Computed values

According to CHGNet 0.3.0 (machine-learned potential), the MgZn2S3(010) surface (Cm, no. 8) (5.7 Å thin film) has an E_surf of 0.41 J/m². According to GGA-PBE, CdMgS2 (P3m1, no. 156) has a unit cell dimension a of 4.123 angstrom and a c-axis lattice parameter of 6.674 angstrom. According to GGA-PBEsol, GaAl4As5 (Imm2, no. 44) has a volume per atom of 22.9 Å3/atom. According to LAK, C replacing N (CN) (next to 2 Ge and 1 Si) in Ge3Si3N8 (R3, no. 146) (on 1 of 16 sublattice sites) has a net spin magnetisation per cell of 1 μ_B and a maximum local spin moment of 0.416 μ_B. At the HSE level, GeSi4C5 (R3m, no. 160) shows a theoretical band-gap energy of 2.44 eV. At the GGA-PBEsol level, VNbC2 (P4/mmm) shows a DOS near EF (about ±0.2 eV) of 0.525 states/eV per atom and a Fermi velocity averaged over the Fermi surface of 5.021 10⁵ m/s. According to r²SCAN+SOC, Sr2SnSbP2 (P4mm) has a volume per atom of 28.8 Å3/atom. At the GGA-PBE level, Ti3NbAl2C2 (P3m1, no. 156) shows a unit cell dimension a of 3.069 angstrom, a c-axis lattice parameter of 13.85 angstrom, a calculated density of 4.624 g/cm³, a mean nearest-neighbor separation of 2.312 angstrom and a minimum interatomic distance of 2.103 angstrom. At the PBE+D4 level, Mg2AgAu (P4/mmm, no. 123) (remark: doubtful: the cell and its end members may not have kept one structure) shows an E_mix (ref. MgAu and MgAg, both Pm-3m) of -4.637 meV atom⁻¹. At the r²SCAN level, a neutral Ga-on-In antisite (site 2 of 2) in In2AlGaS6 (R3) (30-atom cell, from the pure elements) (remark: doubtful: it includes the strain energy of another functional's geometry) shows a formation energy of 0.41 eV. At the DFT-LDA level, a freestanding sheet of Hf2ZrSe6 (C2/m, no. 12) (N = 2 layers) shows a theoretical minimum direct band gap of 0.463 eV. According to PW91, the beta-gallia(100) surface (18.2 Å thin film) has a valence band maximum below the vacuum level of 7.10 eV.